Within ωB97X-D3(BJ), the gas-phase protolysis SiH2IOH + H2O → SiH2(OH)2 + HI is found to have a 298 K reaction entropy at 1 bar of -14.7 J/(mol K) and a ΔZPE of reaction of -6.4 kJ/mol. Within HISS + transition-state theory with a kT/h prefactor, an N vacancy near the interface of HfO2 on GaN(0001) (1.5 Å into the GaN from interface 1, the Ga face, (0001), of GaN against HfO2, total charge +2, reaction: H in the N vacancy → the vacancy + H on a nearby anion) (remark: one path at one site in one model; an end point may not be fully relaxed; the products have a lower arrangement; not checked against measurements) is found to have a log10(k_reverse [s⁻¹]) at 125 °C, incl. ZPE of 2.1 and a log10(k_reverse [s⁻¹]) at 400 °C, incl. ZPE of 6.8.